Calculations on NbO(PO4) in P4/n (temperature: 600) with Boltzmann equation in PET-MAD, on a structure that the potential relaxed and DFT didn't yield a coherence fraction κ_C/κ_L at 600 K (MLIP, BTE) of 11 %, a τ_4ph⁻¹/τ_tot⁻¹ for heat-carrying phonons at T = 600 K (machine-learned potential, Boltzmann equation) of 24 % and a thermal-conductivity-weighted median phonon mean free path at 600 K from the BTE with a machine-learning interatomic potential of 5.9 nm.